formula  symmetry  system  functional  remark  result  expt.
MnSO4  Cmcm  -  DFT (r2SCAN)  -  orientationally averaged effective hole mass (harmonic average) 1.291 m0; largest local spin magnetic moment μ_spin 4.599 Bohr magnetons  ordered moment = 4.8 μB (orthorhombic, for Mn, 4.2 K)
LaIrSn  P31m  -  mBEEF  -  electronic density of states near the Fermi level (within about 0.4 eV) 0.567 states/eV per atom  -
V4CrMn  P4/mmm, No. 123  neutral chromium-on-vanadium antisite (Cr_V) (next to 4 Cr, 1 Mn and 9 V), 24 atoms per supercell  DFT (r2SCAN)  -  electronic density of states near the Fermi level (within about 0.4 eV) 0.808 states/eV per atom  -
CuHfNS(11-20)  R-3m, No. 166  3.6 Å thick  hybrid DFT (HSE06)  -  calculated direct gap Eg,dir 1.896 eV  -
SrPt4ZnSb  P-1, No. 2  neutral platinum monovacancy (VPt) (4-fold site), 42 atoms per supercell  DFT (r2SCAN)  -  avg. 1NN radial relaxation around the defect (+ outward, − inward) -0.001 Å; maximum host-atom displacement 0.072 Å  -
Sb2SnTeSe4  P1  -  HSE06+D3  -  calculated band gap 1.9 eV  -
Ga15Al9Se12P2S10  Cm, No. 8  two solute atoms near each other  DFT (LDA)  doubtful: it includes the strain energy of another functional's geometry  pair interaction energy E_int (negative values indicate attraction) -0.971 eV  -
Al2AsSb  Pmc2_1, No. 26  neutral aluminum monovacancy (VAl) (site 2 of 2), 64 atoms per supercell  hybrid DFT (HSE06)  -  calculated max. energy gap near EF 0.757 eV; calculated E_LUMO − E_HOMO 0.000 eV  -